Computed values

compound, space group, system, functional, volume [Å³ per atom]
K₄PtPd, R3̄m, -, r2SCAN, 37.2
CoNiAl₂, P4/mmm, +2.4% biaxial strain in the (100) plane, PET-OMAD-S (machine-learned potential), 11.8